Computed values

* TiSnO3 (C2/m): PBE formation energy per atom -2.3 eV per atom
* NiPt5Ga2 (I4/mmm): r2SCAN density 16.89 g/cm³, E_compound − E_competing phases 17 meV per atom, atomisation energy per atom 5.29 eV per atom, density of states at the Fermi level 0.48 per eV per atom
* NaLi4TaO5 (C2/m): r2SCAN average volume per atom 10 Å³/atom
* DyB2C2 (P4/mbm): r2SCAN (remark: 4f moments left out) net magnetization 0.0 μB/atom